DFT results

hybrid DFT (HSE06) predicts that a Li–Mg defect pair (LiZn–MgZn) in InGaZnO₄ (space group P2/m) (Ga and Zn ordered in rows, charge 0, spin 1/2, about C1 symmetry, nucleus: Ga with 5 O at 1.87 to 2.11 Å, 1.91 Å from the atom with the most spin) (remark: the sign means little, as η is near 1) has a nuclear quadrupole coupling constant (NQCC) of gallium-69 of -13.0 MHz and a nuclear quadrupole coupling asymmetry η of 0.98.
r2SCAN on HSE06 geometries gives a Li–Zr defect pair (LiGa–ZrGa) in β-Ga₂O₃ (charge 0, spin 1/2, on the Ga site with 4 O at a mean 1.84 Å and the Ga site with 6 O at a mean 2.00 Å, about C1 symmetry, nucleus: Ga with 6 O at 1.92 to 2.07 Å, 2.0 Å from the atom with the most spin) (remark: the sign means little, as η is near 1) a nuclear quadrupole coupling constant (NQCC) of gallium-69 of 9.01 MHz.
r2SCAN on HSE06 geometries gives Ga-site Nb (NbGa) in alpha-GaN (charge +1, spin 1/2, about C1 symmetry, nucleus: Ga with 4 N at 1.92 to 1.97 Å, 3.24 Å from the atom with the most spin) a nuclear quadrupole coupling constant (NQCC) of gallium-69 of 12.9 MHz and a spin density integrated over the atom's Voronoi cell of 0.010 electrons.